Simulation summary

[r2SCAN+rVV10] AgPaCl6 (C2/m): average atomic basin volume of silver from Bader analysis = 18.8 Å³, average atomic basin volume of protactinium from Bader analysis = 17.6 Å³, average atomic basin volume of chlorine from Bader analysis = 30.3 Å³
[DFT-r2SCAN] orthorhombic SmRhO3 (Pnma, #62): average atomic basin volume of samarium from Bader analysis = 14.3 Å³, average atomic basin volume of rhodium from Bader analysis = 11.6 Å³, average atomic basin volume of oxygen from Bader analysis = 11.1 Å³
[r2SCAN+rVV10] monoclinic Ag3InBr8 (C2/m, #12): average atomic basin volume of silver from Bader analysis = 18.5 Å³, average atomic basin volume of indium from Bader analysis = 15.2 Å³, average atomic basin volume of bromine from Bader analysis = 32.7 Å³
[DFT-r2SCAN] rhombohedral SrHfZr2N4 (R3m, #160): average atomic basin volume of strontium from Bader analysis = 15.8 Å³, average atomic basin volume of hafnium from Bader analysis = 11.0 Å³, average atomic basin volume of zirconium from Bader analysis = 11.5 Å³, average atomic basin volume of nitrogen from Bader analysis = 13.7 Å³
[DFT-r2SCAN] rhombohedral CaIr3Ge7 (R-3c, #167): average atomic basin volume of calcium from Bader analysis = 12.6 Å³, average atomic basin volume of iridium from Bader analysis = 21.3 Å³, average atomic basin volume of germanium from Bader analysis = 15.6 Å³
[r2SCAN+U] triclinic Tl2CoNp3O12 (P-1, #2): average atomic basin volume of thallium from Bader analysis = 35.1 Å³, average atomic basin volume of cobalt from Bader analysis = 7.8 Å³, average atomic basin volume of neptunium from Bader analysis = 14.1 Å³, average atomic basin volume of oxygen from Bader analysis = 15.6 Å³
[r2SCAN+rVV10] monoclinic Ba4Si3Br2 (P21/c, #14): average atomic basin volume of barium from Bader analysis = 28.6 Å³, average atomic basin volume of silicon from Bader analysis = 33.0 Å³, average atomic basin volume of bromine from Bader analysis = 36.3 Å³
[DFT-r2SCAN] orthorhombic BiCu2S3 (Fdd2, #43): average atomic basin volume of bismuth from Bader analysis = 25.0 Å³, average atomic basin volume of copper from Bader analysis = 13.5 Å³, average atomic basin volume of sulfur from Bader analysis = 24.4 Å³